First-principles data

According to RPBE//r²SCAN+rVV10, the reaction OH(surface) + HBr(g) → Br(surface) + H2O(g) on hydroxylated monoclinic HfO2(001), with 7.6 bridging OH per nm², after replacing 3.8 OH per nm² by Br (surface unit cell of 1.05 nm²) (remark: not checked against measurements) has a mean reaction energy (from zero up to this coverage) of -0.03 eV and a mean reaction energy (from 1.9 per nm² up to this coverage) of 0.03 eV.